First-principles data

## GePtS2Se2 [Imm2, orthorhombic]
DFT (r2SCAN) results
m_e*: 0.39 mₑ

## VMgO3 [Cmcm, orthorhombic]
PBEsol+U results
magnetic moment: 0.20 μB/atom

## Sn6S5Se [P-3m1, trigonal]
hybrid DFT (HSE06) results
remark: without LO-TO splitting
highest-frequency Γ mode without LO–TO splitting: 231 1/cm

## InGaAl2O6 [R-3]
HISS results
computed energy gap: 6.11 eV